Computed values

According to rSCAN, B8 Sc3 Y1 (space group P6/mmm) has a density of states within about 0.4 eV of the Fermi level of 0.278 states/eV per atom.
At the r2SCAN level, B2 Nb3 (space group P4/mbm) shows a density of states within about 0.4 eV of the Fermi level of 0.296 states/eV per atom.
According to PBEsol, a Cd atom occupying an Ag lattice site in Ag1 Cu1 La2 Si2 (space group P-6m2) (substituted fraction x = 1/4) has a density of states within about 0.4 eV of the Fermi level of 0.700 states/eV per atom.
According to rev-vdW-DF2, thorium monoarsenide (space group Fm-3m) has a density of states within about 0.4 eV of the Fermi level of 0.585 states/eV per atom.
According to PBEsol, TaNbCoAl (space group F-43m) has a density of states within about 0.4 eV of the Fermi level of 1.256 states/eV per atom, a spin polarisation near the Fermi level of -18.92 % and a largest spin moment on one atom of 0.531 μB.
At the PBEsol level, C1 Hf1 Si1 Ti1 (space group Pm) shows a density of states within about 0.4 eV of the Fermi level of 0.412 states/eV per atom.
According to LDA, a Ti atom occupying a Nb lattice site in hexagonal niobium diboride (doped at 1 in 8, biaxially strained by +1.2% in the (0001) plane) has a density of states within about 0.4 eV of the Fermi level of 0.310 states/eV per atom.
According to r2SCAN+rVV10, SbTaS2Se2 (space group P-6m2) has a density of states within about 0.4 eV of the Fermi level of 0.516 states/eV per atom.
At the rSCAN level, Ti3TaNbRu5 (space group Pm) shows a density of states within about 0.4 eV of the Fermi level of 0.836 states/eV per atom.
At the PBE level, Ti2SeS (space group Pmm2) (under +1.2% of biaxial strain in the (010) plane ({11-20} on the underlying hexagonal axes)) shows a density of states within about 0.4 eV of the Fermi level of 0.343 states/eV per atom.
At the PBE level, Re1 Ru1 (space group P3m1) shows a density of states within about 0.4 eV of the Fermi level of 0.779 states/eV per atom.
According to PW91, a Mg atom occupying a Cu lattice site in stannite-type copper manganese tin sulfide (dopant: Mg, 25%) has a density of states within about 0.4 eV of the Fermi level of 0.202 states/eV per atom, a spin polarisation near the Fermi level of -30.67 %, a net spin moment of the cell of 9.061 μB and a largest spin moment on one atom of 4.153 μB.
According to GFN1-xTB (tight binding), a Nb atom occupying a Mo lattice site (site 2 of 2) in a sheet of Mo2 Re1 S8 W1 (dopant: Nb, 25%) has a density of states within about 0.4 eV of the Fermi level of 0.146 states/eV per atom.
At the PBE level, a neutral O vacancy in C1 Ga2 O1 (space group P3m1) (36-atom host supercell) shows a density of states within about 0.4 eV of the Fermi level of 0.179 states/eV per atom.
According to revTPSS, Ti2InC (space group P63/mmc) has a density of states within about 0.4 eV of the Fermi level of 0.364 states/eV per atom.
At the r2SCAN level, a neutral Pd vacancy (next to 2 Pd, 2 Pt and 6 Si) in PtPd2NiSi4 (space group Pm) (32-atom cell) shows a density of states within about 0.4 eV of the Fermi level of 0.271 states/eV per atom.
At the MS2 level, vanadium diboride (space group Cmmm) shows a density of states within about 0.4 eV of the Fermi level of 0.388 states/eV per atom.
At the r2SCAN level, a neutral Si antisite on the Pt site in Pd1 Pt1 Si1 (space group F-43m) (24-atom host supercell) (remark: doubtful) shows a density of states within about 0.4 eV of the Fermi level of 0.440 states/eV per atom.
At the PBEsol level, a Bi atom occupying a Mo lattice site in a sheet of molybdenum(IV) telluride (dopant: Bi, 8.33%) shows a density of states within about 0.4 eV of the Fermi level of 0.395 states/eV per atom.
According to PBE, a neutral interstitial N atom in Ga1 In2 Te3 (space group P-3m1) (24-atom host supercell) has a density of states within about 0.4 eV of the Fermi level of 0.423 states/eV per atom.
According to TPSS, ZrFe6Si5Ge (space group P-6m2) (remark: not the ground state) has a density of states within about 0.4 eV of the Fermi level of 0.823 states/eV per atom, a spin polarisation near the Fermi level of -41.93 % and a largest spin moment on one atom of 1.336 μB.
According to RPBE, Ti1 W1 (space group Cmmm) has a density of states within about 0.4 eV of the Fermi level of 1.198 states/eV per atom.
At the PBEsol+U level, an O atom occupying a N lattice site (next to 3 Ti and 3 Zr) in N2 Ti1 Zr1 (space group R-3m) (substituted fraction x = 1/16) shows a density of states within about 0.4 eV of the Fermi level of 0.377 states/eV per atom.
According to LDA, C6 Cr1 Ta3 V2 (space group P-6) has a density of states within about 0.4 eV of the Fermi level of 0.507 states/eV per atom and an energy of mixing from VTaC2 and CrTaC2 in the P-6 structure of -17.21 meV/atom.
According to LDA, Ba1 Nb2 O6 Sr1 (space group P4/mmm) has a density of states within about 0.4 eV of the Fermi level of 0.232 states/eV per atom.
According to PBE+D3(BJ), a neutral In vacancy (site 3 of 3) in Bi1 In7 (space group P-6m2) (24-atom host supercell) has a density of states within about 0.4 eV of the Fermi level of 0.526 states/eV per atom.
At the PBE level, a Pd atom occupying a Ni lattice site in C15 HfNi2 (space group Fd-3m) (substituted fraction x = 1/16) shows a density of states within about 0.4 eV of the Fermi level of 0.763 states/eV per atom.
At the r2SCAN level, C1 Hf1 N1 Nb1 (space group R3m) shows a density of states within about 0.4 eV of the Fermi level of 0.298 states/eV per atom.
At the PBEsol level, a neutral Al antisite on the Hf site in hafnium trialuminide (space group C2/m) (32-atom host supercell) shows a density of states within about 0.4 eV of the Fermi level of 0.314 states/eV per atom.
At the PBEsol level, a neutral N vacancy (site 2 of 3) in Al3 In1 N3 P1 (space group Cm) (24-atom host supercell) shows a density of states within about 0.4 eV of the Fermi level of 0.148 states/eV per atom.
According to PBEsol, Al4 Cu1 Mg1 O8 (space group F-43m) (remark: doubtful: the average over energy may be far from the value at the Fermi level itself, and can even change the other way) has a density of states within about 0.4 eV of the Fermi level of 0.239 states/eV per atom.
At the PBEsol level, a neutral Cu vacancy (6-fold site) in Cu8 Mg3 Pd1 (space group P-4m2) (24-atom host supercell) shows a density of states within about 0.4 eV of the Fermi level of 0.350 states/eV per atom.